{"compound": "indium monoselenide", "space_group": "C2/m", "system": "under biaxial strain of +1.5% in the (100) plane", "method": "r2SCAN+rVV10", "remark": "doubtful: it relaxed to a cell whose proportions differ from the given one's by over 8%", "strain energy Es [meV atom⁻¹]": 2.081, "mean in-plane stress (negative in compression) [GPa]": 0.807}
{"compound": "ordered W0.75Mo0.25S1.25Se0.75", "space_group": "P3m1", "system": "+0.8% uniaxial strain parallel to [11-20]", "method": "GFN1-xTB (tight binding)", "remark": "doubtful: it relaxed to a cell whose proportions differ from the given one's by over 8%", "strain energy Es [meV atom⁻¹]": 0.617, "stress along the uniaxial loading direction (positive for tension) [GPa]": 1.359}
{"compound": "chalcopyrite BeGeN2", "system": "under biaxial strain of +1.6% in the (100) plane", "method": "TM", "strain energy Es [meV atom⁻¹]": 4.697, "mean in-plane stress (negative in compression) [GPa]": 5.318}
{"compound": "YScN2", "space_group": "Pmmn", "system": "under biaxial strain of +1.5% in the (001) plane, other dimensions fixed", "method": "PET-OMat-S+D3(BJ) (machine-learned potential)", "strain energy Es [meV atom⁻¹]": 7.705, "mean in-plane stress (negative in compression) [GPa]": 6.218}
{"compound": "stannite copper zinc germanium sulfide", "system": "+0.8% uniaxial strain parallel to [001]", "method": "PBEsol", "strain energy Es [meV atom⁻¹]": 0.224, "stress along the uniaxial loading direction (positive for tension) [GPa]": 0.498}
{"compound": "ordered BeZn0.5Hg0.5S2", "space_group": "P-42m", "system": "under biaxial strain of -0.5% in the (001) plane", "method": "LDA", "strain energy Es [meV atom⁻¹]": 0.345, "mean in-plane stress (negative in compression) [GPa]": -0.535}
{"compound": "ZnN6", "space_group": "C2", "system": "-0.8% biaxial strain in the (001) plane", "method": "r²SCAN", "strain energy Es [meV atom⁻¹]": 0.285, "mean in-plane stress (negative in compression) [GPa]": -0.404}
{"compound": "Ga2AlPAs2", "space_group": "P3m1", "system": "under biaxial strain of +0.75% in the (0001) plane", "method": "GFN1-xTB (tight binding)", "strain energy Es [meV atom⁻¹]": 1.021, "mean in-plane stress (negative in compression) [GPa]": 0.962}
{"compound": "magnesium acetylide", "space_group": "P4_2/mnm", "system": "under biaxial strain of +1% in the (001) plane, other dimensions fixed", "method": "PBEsol", "strain energy Es [meV atom⁻¹]": 1.882, "mean in-plane stress (negative in compression) [GPa]": 2.428}
{"compound": "strontium stannate", "space_group": "Cmcm", "system": "-0.8% uniaxial strain parallel to [100]", "method": "rigid-ion Morse (force field)", "strain energy Es [meV atom⁻¹]": 0.727, "stress along the uniaxial loading direction (positive for tension) [GPa]": -2.193}
{"compound": "indium nitride", "system": "[1-100]–[0001] shear strain: +1.5%", "method": "vdW-DF3-opt1", "strain energy Es [meV atom⁻¹]": 0.500, "shear component of the stress tensor [GPa]": 0.689}
{"compound": "gold(I) chloride", "space_group": "I4_1/amd", "system": "under biaxial strain of +1.5% in the (001) plane", "method": "PBEsol", "strain energy Es [meV atom⁻¹]": 0.643, "mean in-plane stress (negative in compression) [GPa]": 0.350}
{"compound": "2H-silicon", "system": "[1-100]–[0001] shear strain: +4.5%", "method": "LDA", "strain energy Es [meV atom⁻¹]": 5.980, "shear component of the stress tensor [GPa]": 2.147}
{"compound": "RbScTe2", "space_group": "R-3m", "system": "+1% uniaxial strain parallel to [1-100]", "method": "PBEsol", "strain energy Es [meV atom⁻¹]": 0.446, "stress along the uniaxial loading direction (positive for tension) [GPa]": 0.437}
{"compound": "wurtzite CdS", "space_group": "P63mc", "system": "+1% biaxial strain in the (11-20) plane", "method": "MACE-MPA-0 (machine-learned potential)", "strain energy Es [meV atom⁻¹]": 1.177, "mean in-plane stress (negative in compression) [GPa]": 0.730}
{"compound": "YSc2AlN4", "space_group": "R-3m", "system": "under biaxial strain of -1.6% in the (10-10) plane", "method": "PBEsol", "strain energy Es [meV atom⁻¹]": 8.025, "mean in-plane stress (negative in compression) [GPa]": -7.350}
{"compound": "La3SnO", "space_group": "Pm-3m", "system": "under biaxial strain of +0.8% in the (001) plane", "method": "SevenNet-0 (machine-learned potential)", "strain energy Es [meV atom⁻¹]": 0.868, "mean in-plane stress (negative in compression) [GPa]": 0.662}
{"compound": "WMo2Cr", "space_group": "F-43m", "system": "-1.5% biaxial strain in the (001) plane", "method": "PBEsol", "strain energy Es [meV atom⁻¹]": 12.11, "mean in-plane stress (negative in compression) [GPa]": -8.831}
{"compound": "Mg3BN3", "space_group": "P63/mmc", "system": "+0.75% biaxial strain in the (0001) plane", "method": "PET-MAD-S 1.6 (machine-learned potential)", "strain energy Es [meV atom⁻¹]": 0.865, "mean in-plane stress (negative in compression) [GPa]": 1.481}
{"compound": "rock-salt magnesium selenide", "space_group": "Fm-3m", "system": "-3% uniaxial strain parallel to [111]", "method": "LDA", "strain energy Es [meV atom⁻¹]": 6.152, "stress along the uniaxial loading direction (positive for tension) [GPa]": -3.231}
{"compound": "zinc-blende ZnO", "system": "-2.4% uniaxial strain parallel to [110]", "method": "PBEsol", "strain energy Es [meV atom⁻¹]": 2.738, "stress along the uniaxial loading direction (positive for tension) [GPa]": -2.704}
{"compound": "K2HfH6", "space_group": "P-62m", "system": "under biaxial strain of +1.5% in the (0001) plane, other dimensions fixed", "method": "PET-MAD-S 1.6 (machine-learned potential)", "strain energy Es [meV atom⁻¹]": 1.626, "mean in-plane stress (negative in compression) [GPa]": 1.363}
{"compound": "palladium", "system": "under biaxial strain of -1.6% in the (110) plane", "method": "PET-OMat-S (machine-learned potential)", "strain energy Es [meV atom⁻¹]": 5.273, "mean in-plane stress (negative in compression) [GPa]": -3.365}
{"compound": "ordered Cd0.25Hg0.75Te", "space_group": "I-42m", "system": "[001]–[110] shear strain: +2.25%", "method": "PBEsol", "strain energy Es [meV atom⁻¹]": 1.081, "shear component of the stress tensor [GPa]": 0.456}
{"compound": "ScAlPAs", "space_group": "R3m", "system": "under biaxial strain of +1% in the (11-20) plane", "method": "LDA", "strain energy Es [meV atom⁻¹]": 1.676, "mean in-plane stress (negative in compression) [GPa]": 1.158}
{"compound": "SrCu2SiS4", "space_group": "I-42m", "system": "under biaxial strain of +2.4% in the (001) plane", "method": "r²SCAN", "strain energy Es [meV atom⁻¹]": 5.876, "mean in-plane stress (negative in compression) [GPa]": 2.066}
{"compound": "BaMn2Sb2", "space_group": "I4/mmm", "system": "+1% uniaxial strain parallel to [100]", "method": "HSE06", "remark": "not the ground state; doubtful", "strain energy Es [meV atom⁻¹]": 0.678, "stress along the uniaxial loading direction (positive for tension) [GPa]": 0.730}
{"compound": "RbLaSnBr6", "space_group": "P312", "system": "+1% biaxial strain in the (11-20) plane", "method": "PBEsol", "strain energy Es [meV atom⁻¹]": 0.225, "mean in-plane stress (negative in compression) [GPa]": 0.088}
{"compound": "ordered In0.25Al0.75As0.5Sb0.5", "space_group": "R3m", "system": "under biaxial strain of -3% in the (0001) plane", "method": "r2SCAN+SOC", "strain energy Es [meV atom⁻¹]": 21.33, "mean in-plane stress (negative in compression) [GPa]": -4.314}
{"compound": "cubic perovskite BaMoO3", "space_group": "Pm-3m", "system": "-1% uniaxial strain parallel to [001]", "method": "PET-OMat-S (machine-learned potential)", "strain energy Es [meV atom⁻¹]": 0.475, "stress along the uniaxial loading direction (positive for tension) [GPa]": -1.273}
{"compound": "B-tantalum pentoxide", "space_group": "C2/c", "system": "under biaxial strain of -1.5% in the (001) plane, other dimensions fixed", "method": "PET-OMAD-S (machine-learned potential)", "strain energy Es [meV atom⁻¹]": 5.540, "mean in-plane stress (negative in compression) [GPa]": -5.119}
{"compound": "Hf2PtS5Se", "space_group": "P3m1", "system": "+2% uniaxial strain parallel to [1-100]", "method": "r2SCAN+D3(BJ)-ATM", "strain energy Es [meV atom⁻¹]": 3.982, "stress along the uniaxial loading direction (positive for tension) [GPa]": 2.942}